Computed values

Formula & System & Method & Remark & Result \\
\hline
clean Si(100)-p(2×2) surface with asymmetric dimers & surface Si atom (bonded to 3 Si, and to S of the adsorbate; 0.5 Å below the adsorbate-free surface's top heavy atom) beside intact adsorbed MeSH, coverage = 0.85/nm2 & HSE06 ΔSCF on r2SCAN+rVV10 geometries & its lab check passed, but had no case like this; at best metastable, as a reacted form is lower & Si 2p3/2 BE (vs. E$_{vac}$ of the adsorbate-free surface, one-point calibration to experiment) 104.96 eV; ΔBE(Si 2p3/2) vs. the substrate peak 0.67 eV \\
bare CoSi2(111), ending in a Si-Co-Si trilayer & Si atom (bonded to 2 H and 2 N) of intact adsorbed SiH2(NHtBu)2, coverage 0.91 per nm² & RPBE ΔSCF on r2SCAN+rVV10 geometries & its lab check passed, but had no case like this; at best metastable, as a reacted form is lower & Si 2p3/2 core-level binding energy (CLBE, Fermi-level reference, aligned to one measured peak) 101.06 eV; ΔBE(Si 2p3/2) vs. the substrate peak 1.56 eV \\
bare (010) surface of NiSi (space group Pnma, b < a and b < c) & surface Si atom (bonded to 4 Ni and Si, and to Cl of the adsorbate; 0.1 Å below the adsorbate-free surface's top heavy atom) beside intact adsorbed SiCl4, coverage = 0.89/nm2 & PBEsol ΔSCF on r2SCAN+rVV10 geometries & its lab check passed, but had no case like this; the thin slab distorts; the surface is metastable, as it has a lower form; at best metastable, as a reacted form is lower & Si 2p3/2 core-level binding energy (CLBE, Fermi-level reference, aligned to one measured peak) 100.10 eV; ΔBE(Si 2p3/2) vs. the substrate peak 0.33 eV \\
(101) face of alpha-cristobalite SiO$_{2}$ with 2.4 O-bound trimethylsilyl groups and 2.4 OH groups per square nanometre & surface Si atom (bonded to O and 2 C, and to O of the adsorbate; 1.3 Å below the adsorbate-free surface's top heavy atom) beside reacted MeCHO (turned into C3H7O (with CH3 from the slab, on Si)), coverage = 0.61/nm2 & r2SCAN ΔSCF on r2SCAN+rVV10 geometries & its lab check passed, but had no case like this; one of several forms of this termination; other products may be lower & Si 2p3/2 BE (vs. E$_{vac}$ of the adsorbate-free surface, one-point calibration to experiment) 106.54 eV; ΔBE(Si 2p3/2) vs. the substrate peak -1.31 eV; Si 2p3/2 CLS in the initial-state approximation, relative to the substrate peak -1.12 eV; final-state (screening) contribution to the Si 2p3/2 binding energy shift from the substrate line -0.19 eV \\
amorphous Si$_{3}$N$_{4}$ slab terminated by NH$_{2}$ (4.3 nm⁻²) and NH (4.3 nm⁻²) & Si atom (bonded to H and 3 Cl, and to N of the surface) of intact adsorbed SiHCl3, coverage = 0.86/nm2 & HSE06 ΔSCF on r2SCAN+rVV10 geometries & its lab check passed, but had no case like this; one small patch, and a learned potential made the glass; the surface is metastable, as it has a lower form & Si 2p3/2 BE (vs. E$_{vac}$ of the adsorbate-free surface, one-point calibration to experiment) 106.95 eV; ΔBE(Si 2p3/2) vs. the substrate peak 1.69 eV \\
ZrO$_{2}$(-111) (monoclinic, hydroxylated, bridging OH at 4.5 nm⁻²) & Si atom (in SiH2; bonded to 2 H, and to 2 O of the surface) of reacted SiH2Cl2 (split into SiH2 (on O) and 2 × Cl (on Zr)), coverage = 0.75/nm2 & PBEsol ΔSCF on r2SCAN+rVV10 geometries & its lab check passed, but had no case like this; other products may be lower & Si 2p3/2 BE (vs. E$_{vac}$ of the adsorbate-free surface, one-point calibration to experiment) 106.20 eV \\
bare Ru(0001) slab & Si atom (bonded to 2 Cl, and to 3 Ru of the surface) of intact adsorbed SiCl2, coverage = 0.99/nm2 & r2SCAN ΔSCF on r2SCAN+rVV10 geometries & its lab check passed, but had no case like this; at best metastable, as a reacted form is lower & Si 2p3/2 core-level binding energy (CLBE, Fermi-level reference, aligned to one measured peak) 100.08 eV \\
bare TiN(100) surface & Si atom (bonded to H and 3 Cl, and to N of the surface) of intact adsorbed SiHCl3, coverage = 0.86/nm2 & RPBE ΔSCF on r2SCAN+rVV10 geometries & its lab check passed, but had no case like this; at best metastable, as a reacted form is lower & Si 2p3/2 core-level binding energy (CLBE, Fermi-level reference, aligned to one measured peak) 101.79 eV \\
buckled-dimer Si$_{0.5}$Ge$_{0.5}$(100)p(2×2) surface without adsorbates & surface Si atom (bonded to Si and 2 Ge, and to Cl of the adsorbate; 0.4 Å below the adsorbate-free surface's top heavy atom) beside reacted MoO2Cl2 (split into ClMoO2 (on Ge and Si) and Cl (on Si)), coverage = 0.82/nm2 & r2SCAN ΔSCF on r2SCAN+rVV10 geometries & its lab check passed, but had no case like this; one random arrangement of the alloy; other products may be lower & Si 2p3/2 BE (vs. E$_{vac}$ of the adsorbate-free surface, one-point calibration to experiment) 104.68 eV; ΔBE(Si 2p3/2) vs. the substrate peak 0.47 eV; Si 2p3/2 CLS in the initial-state approximation, relative to the substrate peak 0.32 eV; final-state (screening) contribution to the Si 2p3/2 binding energy shift from the substrate line 0.15 eV \\
p(2×2)-O/Ir(111) (0.25 ML, fcc hollow) & Si atom (in SiH2; bonded to 2 H, and to O and Ir of the surface) of reacted SiH4 (split into SiH2 (on Ir and O) and 2 × H (on Ir)), coverage = 0.98/nm2 & PBEsol ΔSCF on r2SCAN+rVV10 geometries & its lab check passed, but had no case like this; other products may be lower & Si 2p3/2 core-level binding energy (CLBE, Fermi-level reference, aligned to one measured peak) 100.04 eV \\
uncovered, distorted (100) face of TaN in its cubic phase & Si atom (in ClH2Si; bonded to 2 H and Cl, and to Ta of the surface) of reacted SiH2Cl2 (split into ClH2Si (on Ta) and Cl (on Ta)), coverage = 0.65/nm2 & RPBE ΔSCF on r2SCAN+rVV10 geometries & its lab check passed, but had no case like this; the thin slab distorts; the surface is metastable, as it has a lower form; the slab is probably too thin, so it may be 0.4 eV off; other products may be lower & Si 2p3/2 core-level binding energy (CLBE, Fermi-level reference, aligned to one measured peak) 100.50 eV \\
Mo(110), with half a layer of O in threefold hollows (2×1) & Si atom (bonded to 4 H) of intact adsorbed SiH4, coverage 0.89 per nm² & r2SCAN ΔSCF on r2SCAN+rVV10 geometries & its lab check passed, but had no case like this; at best metastable, as a reacted form is lower & Si 2p3/2 core-level binding energy (CLBE, Fermi-level reference, aligned to one measured peak) 100.44 eV \\
amorphous InGaZnO$_{4}$ surface with OH at an areal density of 6.9 nm⁻² & Si atom (bonded to 3 Cl and Si, and to 2 O of the surface) of intact adsorbed Si2Cl6, coverage = 0.86/nm2 & HSE06 ΔSCF on r2SCAN+rVV10 geometries & its lab check passed, but had no case like this; one small patch, and a learned potential made the glass; the surface is metastable, as it has a lower form; at best metastable, as a reacted form is lower; a bond of the surface opens & Si 2p3/2 BE (vs. E$_{vac}$ of the adsorbate-free surface, one-point calibration to experiment) 107.59 eV \\
gaseous chlorosilane (SiH3Cl) & Si atom (bonded to 3 H and Cl), isolated molecule & HSE06 ΔSCF on r2SCAN+rVV10 geometries & - & Si 2p3/2 CEBE (vs. vacuum, calibrated to one measured line) 108.06 eV; shift in Si 2p3/2 core ionisation energy relative to silicon attached to 4 H in SiH$_{4}$ gas 0.96 eV \\
bare Co(0001) slab & Si atom (in SiH3; bonded to 3 H, and to 3 Co of the surface) of reacted SiH4 (split into SiH3 (on Co) and H (on Co)), coverage = 1.19/nm2 & PBEsol ΔSCF on r2SCAN+rVV10 geometries & its lab check passed, but had no case like this; other products may be lower & Si 2p3/2 core-level binding energy (CLBE, Fermi-level reference, aligned to one measured peak) 99.76 eV \\